Computed values

Q: What does r2SCAN+rVV10 give for Al3GaSb4 [P-43m, No. 215]?
A: The average volume per atom is 29.0 Å³/atom.

Task: estimate the r2SCAN meta-GGA result for Y8TiSi7O28 [P1] (no spin).
Answer: average volume per atom 13.1 Å³/atom

Q: What does r2SCAN meta-GGA give for Ge2NiZr [P4/nmm, No. 129]?
A: The average volume per atom is 16.2 Å³/atom.

Task: estimate the r2SCAN+U result for Mg3NiO4 [Pm-3m, No. 221].
Answer: average volume per atom 9.3 Å³/atom

Q: What does r2SCAN+rVV10 give for BiRb3Se3 [P2_13, No. 198]?
A: The average volume per atom is 36.6 Å³/atom.

Q: What does HSE06 hybrid DFT give for AsCuOTb [P4/nmm, No. 129]?
A: The average volume per atom is 16.5 Å³/atom.

Task: estimate the r2SCAN+rVV10 result for Pd2Sb3Te [P-3m1, No. 164].
Answer: average volume per atom 23.6 Å³/atom

Q: What does r2SCAN meta-GGA give for Cu2GeS2Te [Cc, No. 9]?
A: The average volume per atom is 20.8 Å³/atom.

Task: estimate the r2SCAN+rVV10 result for HgPSb [P3m1, No. 156].
Answer: average volume per atom 23.9 Å³/atom

Task: estimate the B3LYP result for Cu8HfS12Si3 [P1, No. 1].
Answer: average volume per atom 19.4 Å³/atom

Q: What does r2SCAN meta-GGA give for Ba24MnO36Zr5 [P-3, No. 147]?
A: The average volume per atom is 18.2 Å³/atom.

Task: estimate the r2SCAN+U result for zinc gallate spinel.
Answer: average volume per atom 10.3 Å³/atom